Q: What does DFT-LDA give for a Ti-on-Al substitution in calcium titanate-type magnesium aluminum oxide (1 in 12)?
A: The net spin moment of the cell is 1 μB and the largest spin moment on one atom is 0.966 μB.

Task: estimate the HISS result for Li substituting for In in wurtzite InN (space group P63mc) (1 in 18).
Answer: net spin moment of the cell 2 μB and largest spin moment on one atom 0.518 μB

Task: estimate the r²SCAN result for a Mn-on-Ni substitution in Ba$_3$NiO$_4$ (space group R-3c) (1 in 4).
Answer: net spin moment of the cell 11 μB

Q: What does r²SCAN give for an As-on-S substitution (5-fold site) in yttrium(III) sulfide (Y$_2$S$_3$) (space group Pnma) (4.17% As)?
A: The net spin moment of the cell is 1 μB and the largest spin moment on one atom is 0.457 μB.

Q: What does GGA-PBEsol give for a neutral Rb vacancy (5-fold site) in RbSO2H (space group C2/m) (40-atom cell) (remark: doubtful: the cell isn't fully relaxed)?
A: The net spin moment of the cell is 0.837 μB and the largest spin moment on one atom is 0.371 μB.

Q: What does GGA-PBEsol give for an Ag-on-Al substitution in scandium aluminate perovskite (1 in 8)?
A: The net spin moment of the cell is 2 μB and the largest spin moment on one atom is 0.771 μB.

Task: estimate the r²SCAN result for Pb substituting for Li (6-fold site) in Li4NCl (space group C2/m) (under -1.5% of biaxial strain in the (10-10) plane (on the ordered crystal's own axes), 1 in 16).
Answer: net spin moment of the cell 1 μB and largest spin moment on one atom 0.333 μB

Q: What does HLE17 give for a Nb-on-Ge substitution in GeCu$_2$O$_4$ (space group C2/c) (1 in 4) (remark: doubtful)?
A: The net spin moment of the cell is 0.002 μB and the largest spin moment on one atom is 0.522 μB.

Task: estimate the GGA-PBEsol result for a neutral Cr monovacancy in CrAlF$_6$ (space group P-31c) (48-atom cell).
Answer: net spin moment of the cell 12 μB and largest spin moment on one atom 2.207 μB

Task: estimate the r²SCAN result for a N-on-S substitution (site 5 of 6) in Cd$_3$HgZn$_2$S$_6$ (space group P3m1) (1 in 18) (remark: doubtful: the moment doesn't fit the electron count, so bands are partly filled on this k-mesh).
Answer: net spin moment of the cell 0.552 μB and largest spin moment on one atom 0.067 μB

Task: estimate the DFT-LDA result for a Co-on-Ag substitution in LaAgSeTe (space group P2$_1$/c) (25% Co).
Answer: net spin moment of the cell 2 μB and largest spin moment on one atom 1.649 μB

Q: What does r²SCAN give for a neutral Pd monovacancy in Hf$_2$PdNi$_9$ (space group P4/mmm) (48-atom cell) (remark: doubtful)?
A: The net spin moment of the cell is 9.675 μB.

Task: estimate the HSE12s result for a neutral Mn-on-P antisite defect in MnMoP$_2$ (space group P6$_3$/mmc) (32-atom cell) (remark: doubtful: the result may owe much to the strain of another method's geometry).
Answer: net spin moment of the cell 21.95 μB

Q: What does mBEEF give for a Si-on-P substitution in K$_3$CaHP$_2$O$_8$ (space group C2/m) (1 in 8)?
A: The net spin moment of the cell is 1 μB and the largest spin moment on one atom is 0.271 μB.

Task: estimate the DFT-LDA result for a Te-on-Ag substitution in chalcopyrite silver thiogallate (space group I-42d) (10% Te).
Answer: net spin moment of the cell 1 μB and largest spin moment on one atom 0.275 μB

Q: What does r²SCAN+rVV10 give for a substitutional Re dopant (site 2 of 3) in open-framework silicon (Si24) (1 in 36)?
A: The net spin moment of the cell is 1 μB and the largest spin moment on one atom is 0.616 μB.

Q: What does GGA-PBEsol give for a Hf-on-Zn substitution in chalcopyrite zinc silicon phosphide (space group I-42d) (1 in 8) (remark: doubtful)?
A: The net spin moment of the cell is 0.295 μB and the largest spin moment on one atom is 0.098 μB.

Q: What does r²SCAN+D3(BJ)-ATM give for an In-on-Zn substitution (site 1 of 3) in Cd$_2$HgZn$_3$S$_6$ (space group P3m1) (1 in 12) (remark: doubtful: the moment doesn't fit the electron count, so bands are partly filled on this k-mesh)?
A: The net spin moment of the cell is 0.556 μB and the largest spin moment on one atom is 0.088 μB.

Q: What does OFR2 give for a Mo-on-Nb substitution in Ba$_2$LaNbO$_6$ (space group R-3) (1 in 4)?
A: The net spin moment of the cell is 1.001 μB and the largest spin moment on one atom is 0.720 μB.

Q: What does vdW-DF2 give for Li substituting for Co (site 1 of 2) in Co3Se4O10Cl2 (space group C2/m) (1 in 6) (remark: doubtful: the moment doesn't fit the electron count, so bands are partly filled on this k-mesh)?
A: The net spin moment of the cell is 13.64 μB and the largest spin moment on one atom is 2.547 μB.

Q: What does GGA-PBEsol give for a N-on-O substitution (next to 2 Al, 1 Mg and 1 Zn) in MgZnAl$_4$O$_8$ (space group R3m) (1 in 16)?
A: The net spin moment of the cell is 1 μB and the largest spin moment on one atom is 0.428 μB.

Q: What does GGA-PBEsol give for an O-on-Cl substitution in Rb$_2$MnCl$_6$ (space group Fm-3m) (1 in 24)?
A: The net spin moment of the cell is 11 μB and the largest spin moment on one atom is 2.787 μB.

Task: estimate the GGA-PBEsol result for a Sb-on-Se substitution (5-fold site) in La$_4$MnOSe$_6$ (space group P6$_3$mc) (1 in 12).
Answer: net spin moment of the cell 9.002 μB and largest spin moment on one atom 4.077 μB

Q: What does r²SCAN give for a Ti-on-W substitution in strontium tungstate (SrWO$_4$) (space group C2/c) (1 in 4)?
A: The net spin moment of the cell is 2 μB and the largest spin moment on one atom is 0.697 μB.

Q: What does GGA-PBEsol give for a neutral Mg monovacancy in MgCd$_2$ZnO$_4$ (space group P1) (32-atom cell) (remark: doubtful: it relaxed to a cell whose proportions differ from the given one's by over 8%)?
A: The net spin moment of the cell is 1.984 μB and the largest spin moment on one atom is 0.275 μB.

Task: estimate the r²SCAN+D4 result for a neutral Ga vacancy (site 2 of 4) in Ga4Al3N5P2 (space group Cm) (28-atom cell) (remark: doubtful: the moment doesn't fit the electron count, so bands are partly filled on this k-mesh).
Answer: net spin moment of the cell 2.375 μB and largest spin moment on one atom 0.574 μB

Task: estimate the BEEF-vdW result for a neutral Sc-on-Co antisite defect in Sc$_3$CoZn$_2$ (space group P4/mmm) (24-atom cell) (remark: doubtful).
Answer: net spin moment of the cell 0.166 μB

Q: What does r²SCAN+D3(BJ) give for a neutral In vacancy (site 6 of 6) in In3AlN4 (space group Pm) (32-atom cell)?
A: The net spin moment of the cell is 3 μB and the largest spin moment on one atom is 0.705 μB.

Task: estimate the r²SCAN result for a neutral F vacancy (site 1 of 2) in NaNiF3 (space group Cmcm) (30-atom cell) (remark: not the ground state).
Answer: net spin moment of the cell 11 μB and largest spin moment on one atom 1.755 μB

Task: estimate the DFT-LDA result for O substituting for F (next to 4 Rb) in Rb3PdF5 (space group P4/mbm) (1 in 20).
Answer: net spin moment of the cell 1 μB and largest spin moment on one atom 0.955 μB

Q: What does mTASK give for Zn substituting for Cu in AgCuF6 (space group R-3) (1 in 4)?
A: The net spin moment of the cell is 1 μB and the largest spin moment on one atom is 0.995 μB.

Task: estimate the r²SCAN+rVV10 result for a Mn-on-Mg substitution in magnesium sesquicarbide (Mg$_2$C$_3$) (space group Pnnm) (1 in 16).
Answer: net spin moment of the cell 5 μB and largest spin moment on one atom 4.022 μB